First-principles data

When a Si atom (in C4H12NO3Si; bonded to N and 2 C, and to O of the surface) of the adsorbed product of the step O-SiMe2(NMe2)* + O3 → O-SiMe2(NMeCH2-OOOH)* (earlier: SiMe2(NMe2)2 binds at O-H and loses NMe2 as HNMe2) on (101)-oriented α-cristobalite SiO2 with a single-silanol surface concentration of 4.9 × 10¹⁴ cm⁻² (surface coverage 0.61 nm⁻²) is calculated with r2SCAN ΔSCF on r2SCAN+rVV10 geometries (remark: not checked against measurements; the product may have lower forms), the core-level Si 2p3/2 binding-energy shift (relative to Si bonded to 2 N and 2 C in gaseous SiMe2(NMe2)2) is 1.20 eV, the initial-state part of the Si 2p3/2 shift (relative to Si bonded to 2 N and 2 C in gaseous SiMe2(NMe2)2) is 1.64 eV and the final-state (screening) part of the Si 2p3/2 shift (relative to Si bonded to 2 N and 2 C in gaseous SiMe2(NMe2)2) is -0.44 eV.